First-principles data

When La2Pd2Pb (P4/mbm, tetragonal) is calculated with r2SCAN, the enthalpy of formation is -0.91 eV atom⁻¹.
We ran r2SCAN on Ti6C2N3 (C2/m, monoclinic) and found that its enthalpy of formation is -1.54 eV atom⁻¹.
We ran r2SCAN on the point defect H_i in YCo3Ga2 (Cmmm, orthorhombic) and found that its E_b of one added H atom is -0.12 eV, its ΔV_rel(H_i) is 1.1 Å^3, its change in the cell's net magnetic moment due to a single hydrogen interstitial is 1.11 Bohr magnetons and its loss of net moment upon insertion of a single hydrogen atom is -1.11 Bohr magnetons.
When Li18CaMg2Hf6Zr6N24 (C2/m, monoclinic) is calculated with HSE06, the calculated band gap including spin-orbit coupling is 2.48 eV.
When Rb2ZnSiSe4 (I-42m, tetragonal) is calculated with r2SCAN+rVV10, the calculated band gap is 2.87 eV.
We ran r2SCAN+rVV10 on Co3IrGe3Sb6Se3 (R-3, rhombohedral) and found that its shear modulus G is 58 GPa and its elastic modulus is 146 GPa.
When Rh3Zn4 (R-3, rhombohedral) is calculated with r2SCAN, the mean energy for a set of vacant lattice sites is 0.77 eV.
We ran r2SCAN+rVV10 on the (31-1) SrSnSe2 surface (C2/m, monoclinic) and found that its surface energy γ is 0.35 J/m^2.
We ran phonons alone in r2SCAN, at 300 K on Ta2IrAl3 (P6_3/mmc, hexagonal) and found that its electron λ_mfp (300 K, r2SCAN) is 4.2 nm.
We ran r2SCAN+U on La4V3SiO16 (C2, monoclinic) and found that its ρ is 4.57 g/cm^3 and its energy relative to competing phases is 60 meV per atom.
When Mg3Cr2O9 (P21/m) is calculated with r2SCAN, the ρ is 2.76 g/cm^3 and the cohesive energy E_c is 5.04 eV atom⁻¹.
When the (10-10) surface of CaCu5-type SrCu5 (P6/mmm) is calculated with r2SCAN (remark: on the SrCu side of (10−10), N next to Sr, H to Cu), the r2SCAN NH3(g) dissociative chemisorption barrier is 0.06 eV, the activation barrier E_a for NH3(ads) dissociation calculated with the r2SCAN functional is 0.73 eV, the E_TS(NH3 dissociation, r²SCAN) is 0.06 eV and the r2SCAN final-state (FS) energy of NH3 split into neighbouring adsorbates is -1.63 eV.
When the (30-2) surface of TaOBr3 (C2/m) is calculated with r2SCAN+rVV10, the surface energy γ is 0.13 J/m^2.
In experiments on Sr3(PO4)2 (R-3m), the formation enthalpy is -3.27 eV/atom (298 K). When palmierite-type tristrontium phosphate is calculated with HSE06, the enthalpy of formation is -3.01 eV atom⁻¹.
When Mg3Hg2Be5F20 (Fddd, orthorhombic) is calculated with r2SCAN, the shear modulus G is 32 GPa and the elastic modulus is 86 GPa.
When the (10-10) ordered Ge0.75Si0.25O2 surface (P3_221, trigonal) is calculated with r2SCAN, the H2 adsorption energy ΔE_ads in the molecular state from r2SCAN is -0.07 eV.